DFT results

TbY7H16 (space group Fm-3m) / r2SCAN meta-GGA / ΔE for H₂ release 2.39 eV per molecule / first-stage gravimetric H₂ release capacity 0.29 %
V₃MnO (space group P4/mmm) / PBEsol+DMFT at 600 K with a fixed double counting / magnetic-ion character at the poorer band edge in DMFT, set to 0 if gapless or if a wide band determines the gap 0.00 %
Zr₂GeN₄ (space group P-4m2) / r2SCAN meta-GGA / magnetization M 0.00 Bohr magnetons per atom
LiBa4MnW2O12 (space group P3m1) / r²SCAN+U (remark: the magnetic order is undecided) / magnetization M 0.00 Bohr magnetons per atom
InSn₃Sb (space group C2/m) / r2SCAN meta-GGA / V/N 35.6 A^3/atom
Bi₃NiO₆ (space group P-1) / r²SCAN+U+rVV10 / highest magnetic moment on any atom 1.68 μ_B / saturation magnetization 0.00 T / magnetic energy difference ΔE = E_other − EFM (lowest-energy other order) -2 meV per magnetic atom
MnIrSi (space group P-62m) / r2SCAN meta-GGA / magnetization M 1.32 Bohr magnetons per atom
LaOsO₄ (space group P2₁/c) / r2SCAN meta-GGA / V/N 13.2 A^3/atom